Simulation summary

LDA predicts that CoRhGe2 (Pmn21) has an elastic shear modulus of 67 GPa and an E-modulus of 178 GPa. r²SCAN predicts that AgZn2AlSe4 (I-42m) has an elastic shear modulus of 24 GPa and an E-modulus of 64 GPa.